Simulation summary

compound	symmetry	case	method	result
triclinic Sn2PbF6	P-1	-	r2SCAN+rVV10	E_form -2.47 eV/atom
orthorhombic CuRb2P	Cmcm	-	DFT (r2SCAN)	mean atomic volume 29.2 Å³ per atom
cubic IrFeTi2	Fm-3m	-	DFT (r2SCAN)	magnetization M 0.22 μB/atom
monoclinic MnNiLi2O4	P2	element: Mn	PBEsol+U+V	average U value from linear response theory 7.19 eV; average intersite interaction V with the ligands from linear-response theory 1.08 eV; d character of the VBM (PBEsol+U+V) 8 %